{"formula": "amorphous oxide of In and Zn in the atomic ratio 1:3", "case": "O atom (bonded to 5 Zn; to 4 Zn without the defect; 2.71 Å from the defect) at an O vacancy (charge +2; the missing O was bonded to 4 Zn; nearest metals Zn at 1.5 Å, Zn at 1.9 Å, Zn at 2.8 Å, Zn at 2.9 Å and Zn at 3.0 Å)", "xc": "r²SCAN", "remark": "not checked against measurements; a learned potential made the glass; includes a lasting rearrangement of the glass; without the cell's charged background, about 0.2 eV higher per unit of positive charge; with the core hole its sign may differ", "initial-state oxygen 1s core-electron binding energy minus its mean value in the film without defects [eV]": -0.01, "initial-state oxygen 1s core-electron binding energy minus that of the same atom without the defect [eV]": 0.43}
{"formula": "amorphous oxide of Ga and Zn in the atomic ratio 2:1", "case": "O atom (neighbours Ga at 1.82 Å (which has 4 O), Ga at 1.88 Å (5 O), Zn at 1.97 Å (5 O); 2.64 Å from the defect) at an O vacancy holding one H (charge -1; as H on metal; the missing O was bonded to 2 Ga and 1 Zn; nearest metals Ga at 1.7 Å, Zn at 2.0 Å, Ga at 2.5 Å, Zn at 3.0 Å and Ga at 3.1 Å)", "xc": "r²SCAN", "remark": "not checked against measurements; a learned potential made the glass; metals trap two of the electrons; without the cell's charged background, about 0.2 eV higher per unit of positive charge; with the core hole its sign may differ", "initial-state oxygen 1s core-electron binding energy minus its mean value in the film without defects [eV]": -0.42, "initial-state oxygen 1s core-electron binding energy minus that of the same atom without the defect [eV]": -0.84}
{"formula": "amorphous oxide of Ga and Zn in the atomic ratio 5:1", "case": "O atom (bonded to 2 Ga and 1 Zn; 2.60 Å from the defect) at interstitial H (charge +1; as a hydroxyl; nearest metals Ga at 2.4 Å, Zn at 2.6 Å, Ga at 2.6 Å, Zn at 3.1 Å and Ga at 3.1 Å)", "xc": "r²SCAN", "remark": "not checked against measurements; a learned potential made the glass; includes a lasting rearrangement of the glass; without the cell's charged background, about 0.2 eV higher per unit of positive charge; with the core hole its sign may differ", "initial-state oxygen 1s core-electron binding energy minus its mean value in the film without defects [eV]": -0.33, "initial-state oxygen 1s core-electron binding energy minus that of the same atom without the defect [eV]": 0.31}
{"formula": "amorphous oxide of In and Ga in the atomic ratio 1:2", "case": "O atom (bonded to 3 Ga; 3.82 Å from the defect) at interstitial H (charge +1; as a hydroxyl; nearest metals Ga at 2.4 Å, Ga at 2.4 Å, Ga at 3.0 Å, Ga at 3.1 Å and In at 3.4 Å)", "xc": "r²SCAN", "remark": "not checked against measurements; a learned potential made the glass; without the cell's charged background, about 0.2 eV higher per unit of positive charge; with the core hole its sign may differ", "initial-state oxygen 1s core-electron binding energy minus its mean value in the film without defects [eV]": 0.34, "initial-state oxygen 1s core-electron binding energy minus that of the same atom without the defect [eV]": 0.11}
{"formula": "amorphous oxide of Ga and Zn in the atomic ratio 1:1", "case": "O atom (bonded to 1 Ga and 2 Zn; 3.55 Å from the defect) at interstitial H (charge +1; as a hydroxyl; nearest metals Ga at 2.4 Å, Zn at 2.6 Å, Ga at 2.7 Å, Zn at 2.9 Å and Ga at 3.1 Å)", "xc": "r²SCAN", "remark": "not checked against measurements; a learned potential made the glass; without the cell's charged background, about 0.2 eV higher per unit of positive charge; with the core hole its sign may differ", "initial-state oxygen 1s core-electron binding energy minus its mean value in the film without defects [eV]": -0.25, "initial-state oxygen 1s core-electron binding energy minus that of the same atom without the defect [eV]": 0.29}
{"formula": "amorphous oxide of In and Zn in the atomic ratio 2:1", "case": "O atom (bonded to 3 In and 1 Zn; 3.96 Å from the defect) at an O vacancy (charge +2; the missing O was bonded to 3 In and 1 Zn; nearest metals In at 2.3 Å, In at 2.5 Å, In at 2.6 Å, In at 2.8 Å and Zn at 2.9 Å)", "xc": "r²SCAN", "remark": "not checked against measurements; a learned potential made the glass; includes a lasting rearrangement of the glass; without the cell's charged background, about 0.2 eV higher per unit of positive charge; with the core hole its sign may differ", "initial-state oxygen 1s core-electron binding energy minus its mean value in the film without defects [eV]": -0.21, "initial-state oxygen 1s core-electron binding energy minus that of the same atom without the defect [eV]": -0.18}
{"formula": "In-Ga-Zn oxide (amorphous, 5:1:6 metal atomic ratio)", "case": "O atom (bonded to 2 In and 1 Zn; 3.56 Å from the defect) at interstitial H (charge +1; as a hydroxyl; nearest metals Ga at 2.4 Å, In at 2.6 Å, Zn at 2.9 Å, In at 3.1 Å and In at 3.2 Å)", "xc": "r²SCAN", "remark": "not checked against measurements; a learned potential made the glass; without the cell's charged background, about 0.2 eV higher per unit of positive charge; with the core hole its sign may differ", "initial-state oxygen 1s core-electron binding energy minus its mean value in the film without defects [eV]": -0.19, "initial-state oxygen 1s core-electron binding energy minus that of the same atom without the defect [eV]": 0.06}
{"formula": "In-Ga-Zn oxide (amorphous, 4:1:1 metal atomic ratio)", "case": "O atom (bonded to 2 In, 1 Ga and 1 Zn; 3.07 Å from the defect) at an O vacancy holding two H (charge +2; as one H on metal and a hydroxyl; the missing O was bonded to 3 In; nearest metals In at 2.1 Å, In at 2.1 Å, In at 2.2 Å, In at 3.0 Å and In at 3.5 Å)", "xc": "r²SCAN", "remark": "not checked against measurements; a learned potential made the glass; the structure isn't a minimum in HSE06; without the cell's charged background, about 0.2 eV higher per unit of positive charge; with the core hole its sign may differ", "initial-state oxygen 1s core-electron binding energy minus its mean value in the film without defects [eV]": 0.39, "initial-state oxygen 1s core-electron binding energy minus that of the same atom without the defect [eV]": 0.17}
{"formula": "amorphous oxide of In and Ga in the atomic ratio 1:5", "case": "O atom (bonded to 3 Ga; 3.02 Å from the defect) at an O vacancy (charge 0; the missing O was bonded to 3 Ga; nearest metals Ga at 1.5 Å, Ga at 1.6 Å, Ga at 2.1 Å, Ga at 3.3 Å and Ga at 3.4 Å)", "xc": "r²SCAN", "remark": "not checked against measurements; a learned potential made the glass; with the core hole its sign may differ", "initial-state oxygen 1s core-electron binding energy minus its mean value in the film without defects [eV]": 0.40, "initial-state oxygen 1s core-electron binding energy minus that of the same atom without the defect [eV]": -0.19}